1. Cr2I2ClBr3, sheet: HSE06 (remark: doubtful) ionisation energy 7.2 eV
2. ScSbSeTe2, sheet: PBE (remark: doubtful) ionisation energy 4.4 eV
3. ScSnSbS4, sheet: AM05 (remark: doubtful) ionisation energy 5.3 eV
4. GeBi2Te4, sheet: PBE (remark: doubtful) ionisation energy 5.3 eV
5. SSeW, freestanding sheet, constrained to the TiSSe lattice: PBEsol (remark: doubtful) ionisation energy 5.6 eV
6. MoS4Se2W2, freestanding sheet: HSE06 (remark: doubtful) ionisation energy 6.2 eV
7. S4Se2Sn3, freestanding sheet, +0.5% in-plane biaxial strain: PBEsol (remark: doubtful) ionisation energy 6.2 eV
8. Cl2NiO8, freestanding sheet, +0.5% in-plane biaxial strain: PBEsol+U ionisation energy 8.3 eV